First-principles data

Compound	Symmetry	System	Theory	Minimum F-Al distance [Å]	Minimum F-Ti distance [Å]	d(F–nearest occupied ideal Al site) [Å]	Distance from F to the nearest Ti vacancy [Å]
Ti2AlN	P6_3/mmc	bound F–vacancy pair, with the vacancy on the Ti site,, F coordination: 1 Al + 2 Ti	r²SCAN	1.74	2.11	1.49	1.6